Calculated properties

Q: What does HSE06 hybrid DFT give for a Si dangling bond (backed by three Si, a centre of the Pb family) near the interface of SiO2 on Si(111) (model 2) (1.6 Å into the Si from interface 1) (remark: one site in one model; this method failed its lab check)?
A: The vertical CTL (+1 → 0) referenced to the Si VBM is 0.30 eV, the E_relax after vertical transition (+1 → 0) is 0.24 eV, the vertical CTL (0 → +1) referenced to the Si VBM is -0.16 eV, the E_relax after vertical transition (0 → +1) is 0.23 eV and the mass-weighted displacement ΔQ between charge states +1 and 0 is 2.3 amu^½ Å.